Computed values

According to r²SCAN+rVV10 with HSE06 band edges, antisite Al on the Y sublattice in Sr2YAlTe5 (Cmc2_1, #36) (Δμ at the growth limit of lowest defect ΔH_f) has a formation energy (E_F = E_g/2) of 0.81 eV.